Simulation summary

crystal, symmetry, system, method, remark, result
gas-phase reaction W(iBu)Cl5 → WCl5 + iBu, -, -, a collision-limit estimate on PBE0-D3(BJ), not checked against measurements; spin-orbit coupling is treated only roughly; at the collision or kT/h limit, log₁₀ of the upper-bound high-pressure-limit rate coefficient in s⁻¹ at 400 °C 13.1
interstitial H in a non-crystalline In-Ga-Zn mixed oxide (In:Ga:Zn = 1:2:1 by moles of metal), -, "171-atom sample no. 1, Fermi level at the conduction band minimum, against ½H2", HSE06 hybrid DFT, "a learned potential made the glass; the activation energy is too high, to judge by measurements", "formation plus migration energy for long-range diffusion, from the lowest-energy site, charge state +1 0.53 eV"
tetragonal YNi₂P₂, I4/mmm, r2SCAN structure, GGA-PBEsol, -, v_F (Fermi-surface average) 5.50 ×10⁵ m/s
hexagonal Al₅W, P6₃22, -, RPBE + Boltzmann transport, the same calculation in r2SCAN missed its lab check, phonon-limited electrical resistivity along a at 295 K 10.8 μΩ-cm; ρ_ph along the c axis at 295 K 16.7 μΩ-cm; direction-averaged phonon-limited resistivity at 295 K 12.2 μΩ-cm